With r2SCAN, we obtain for LaPdAl2 (space group No. 63) a volume of 21.5 Å³ per atom. With r2SCAN+U, we obtain for Cs3NiO2(O2)2 (space group No. 2) (remark: the magnetic order is undecided) a largest atomic moment of 0.82 μB, a magnetisation of 0.16 T and a lead of parallel spins over the best other order of 0.8 meV per magnetic atom. With r2SCAN, we obtain for Li4MoO5 (space group I4/m) a density of 3.93 g/cm³ and a cohesive energy of 4.86 eV/atom. With r2SCAN+rVV10, we obtain for BeF2 (space group No. 82) (without spin polarization) a formation energy of -3.48 eV per atom. As measured, BeF2 (quartz type, P3121) has a formation enthalpy of -1026.8 kJ/mol (298 K). Calculations on K2Cr4O13 (space group No. 5) with r2SCAN yield a density of 2.45 g/cm³, an energy above competing phases of 44 meV/atom and a cohesive energy of 4.61 eV/atom. In experiments on K2Cr4O13 (Pc), the density is 2.66 g/cm³ (X-ray density, X-ray diffraction). With r2SCAN+U+rVV10, we obtain for alpha-NaMnO2 a density of 4.29 g/cm³ and an energy above competing phases of -67 meV/atom. As measured, NaMnO2 (β, Pmmn) has a density of 4.2 g/cm³. With PBE, we obtain for RbLiH2 (space group P4/nmm) a formation energy of -0.26 eV per atom. Calculations on MnZrO3 (space group No. 148) with r2SCAN yield a formation energy of -2.95 eV per atom.